aqueous [La(C2H4NO2)(H2O)8]²⁺, tricapped trigonal prismatic, singlet, ligand bound by 1 carboxyl O; ligand, in any protonation state: glycinate
functional: B3LYP-D4/C-PCM with 12 explicit outer waters
average La–O bond distance for coordinated carboxy groups: 2.526 Å
mean bond length ⟨La–Ow⟩: 2.694 Å
number of solute–outer water hydrogen bonds with the solute as donor: 14
number of hydrogen bonds donated to the solute by outer-shell water molecules: 6